DFT results

Formula	Symmetry	Theory	Magnetization M [Bohr magnetons per atom]
Mg2IrAl2	P4/nmm	GGA-PBEsol	0.00
hexagonal tungstic oxide	P6/mmm	r²SCAN	0.00